First-principles data

The (010) surface of PdIn2 in Fddd (4.9 Å film) was studied in WC, where its density of states N(E) averaged over approximately E$_{F}$ ± 0.2 eV equals 0.596 states/eV per atom. Within LDA, the (1 1 0) surface plane of BaMg$_{3}$ in Fm-3m (5.5 Å thick film) (remark: doubtful) is found to have a density of states N(E) averaged over approximately E$_{F}$ ± 0.2 eV of 0.982 states/eV per atom. Within PBEsol, Hf$_{3}$NbAl$_{2}$C$_{2}$ in P3m1 is found to have a density of states N(E) averaged over approximately E$_{F}$ ± 0.2 eV of 0.334 states/eV per atom, an isotropic shear modulus μ (Hill approximation) of 113.0 GPa, a modulus of elasticity (Hill average) of 272.4 GPa, a stiffness matrix element C11 of 308.6 GPa, a stiffness matrix element C12 of 74.51 GPa and a stiffness matrix element C13 of 88.64 GPa. The (1 0 0) surface plane of Zr$_{2}$Pt$_{2}$Ga in C2/c (17.7 Å thick film) was studied in LDA, where its density of states N(E) averaged over approximately E$_{F}$ ± 0.2 eV equals 0.803 states/eV per atom.